Calculated properties

| Formula | Space group | System | Functional | Result |
|---|---|---|---|---|
| ScAlCO | P6₃mc | uniaxial strain ∥ [11̄00]: +1.6%, transverse dimensions constant | DFT-PBEsol | strain energy E_s 2.974 meV atom⁻¹; uniaxial normal stress (compression negative) 5.351 GPa |
| Co₂FeAl | Fm3̄m | under uniaxial strain of -0.75% in the [111] direction | EAM (force field) | strain energy E_s 0.553 meV atom⁻¹; uniaxial normal stress (compression negative) -1.974 GPa |
| ordered Sc₀.₄In₀.₂Al₀.₄N | R3̄m | biaxial ε_∥ = -1.2%, (0001) plane | DFT-PBEsol | strain energy E_s 5.173 meV atom⁻¹; ⟨σ_∥⟩ (tension positive) -6.594 GPa |
| In₅GaP₅As | P3m1 | biaxial ε_∥ = +2%, (112̄0) plane | PET-OMat-S (machine-learned potential) | strain energy E_s 7.705 meV atom⁻¹; ⟨σ_∥⟩ (tension positive) 2.310 GPa |
| ordered Cs₀.₂₅Rb₀.₅K₀.₂₅H | P4/mmm | -4.5% biaxial strain in (001), no Poisson relaxation | PET-OMat-S (machine-learned potential) | strain energy E_s 11.95 meV atom⁻¹; ⟨σ_∥⟩ (tension positive) -1.721 GPa |
| chalcopyrite copper indium diselenide | - | under uniaxial strain of +1.6% in the [110] direction | PET-MAD-S 1.6 (machine-learned potential) | strain energy E_s 1.044 meV atom⁻¹; uniaxial normal stress (compression negative) 0.866 GPa |
| Bi₃SbS₄Br₄ | P1 | biaxial ε_∥ = -1.2%, (100) plane | rVV10 | strain energy E_s 1.365 meV atom⁻¹; ⟨σ_∥⟩ (tension positive) -0.654 GPa |
| Ba2GeSe4 | Ama2 | -2.4% biaxial strain in the (001) plane | DFT (r2SCAN) | strain energy E_s 5.128 meV atom⁻¹; ⟨σ_∥⟩ (tension positive) -1.074 GPa |
| SiO₂ (silica) | P2₁/c | biaxial ε_∥ = -0.75%, (100) plane | DFT-PBEsol | strain energy E_s -1.400 meV atom⁻¹; ⟨σ_∥⟩ (tension positive) -0.352 GPa |
| Y₂TeSeF₂ | C2/m | biaxial ε_∥ = +1%, (010) plane | DFT (LDA) | strain energy E_s 2.010 meV atom⁻¹; ⟨σ_∥⟩ (tension positive) 1.450 GPa |
| Zr₂Ir₃Cd₂ | R3̄m | under uniaxial strain of +1.2% in the [11̄00] direction | PET-OMat-S (machine-learned potential) | strain energy E_s 1.127 meV atom⁻¹; uniaxial normal stress (compression negative) 1.534 GPa |
| Na₃AuO | Pm3̄m | biaxial ε_∥ = +3%, (001) plane | DFT-PBEsol | strain energy E_s 7.384 meV atom⁻¹; ⟨σ_∥⟩ (tension positive) 1.989 GPa |
| GaAlS₂Se | Cm | under uniaxial strain of -2.4% in the [010] direction | DFT-PBEsol | strain energy E_s 4.047 meV atom⁻¹; uniaxial normal stress (compression negative) -2.371 GPa |
| 2H-silicon carbide | - | under uniaxial strain of +2.4% in the [11̄00] direction | SCAN+rVV10 | strain energy E_s 9.192 meV atom⁻¹; uniaxial normal stress (compression negative) 11.91 GPa |
| V2Sn | I4/mmm | -1% biaxial strain in the (100) plane | PET-OMat-S (machine-learned potential) | strain energy E_s 2.251 meV atom⁻¹; ⟨σ_∥⟩ (tension positive) -2.265 GPa |
| Al₂CO (aluminum monoxycarbide) | I4̄2d | under uniaxial strain of +2% in the [100] direction | DFT-PBEsol | strain energy E_s 1.177 meV atom⁻¹; uniaxial normal stress (compression negative) 1.793 GPa |